ZnP$_2$ (zinc diphosphide) in Pna2$_1$, no. 33
functional: r²SCAN
ρ$_{calc}$: 3.58 g cm⁻³
E$_{hull}$ (compound itself excluded from the hull): -120 meV atom⁻¹
E$_{coh}$: 3.08 eV atom⁻¹
experiment: ZnP2 (phase not stated): density = 3.51 g/cm³

TiMoAl$_2$Si$_2$ in Pmma, no. 51
functional: r²SCAN
magnetic moment per atom: 0.00 μB per atom

CuPd$_2$WTe$_4$ in P$\bar{4}$2m, no. 111, (001) slab
functional: r2SCAN+rVV10
surface energy per unit area: 0.55 J m⁻²

AgCu2Ga3O6 in P-3m1
functional: HSE
V/N: 11.3 Å³ per atom